Computed values

formula	space group	case	functional	result
AgInSn	P4₂/mmc	-	HISS	density of states within about 0.2 eV of the Fermi level 0.360 states/eV per atom
Fe₅Ga₂Ni	I4/mmm	-3% biaxial (100) strain at constant perpendicular cell length	GGA-PBEsol	density of states within about 0.2 eV of the Fermi level 0.841 states/eV per atom; spin polarisation near the Fermi level -12.86 %; largest spin moment on one atom 2.219 μB; energy relative to the unstrained cell 32.32 meV/atom; mean in-plane stress, positive in tension -15.71 GPa